Ti2CGe (space group R-3m) by r²SCAN -> unit-cell parameter a 3.093 Å, c 19.44 Å